Ag2InAlO4 (space group P-1), P-1 order by GGA-PBE → CBM effective mass 0.35 mₑ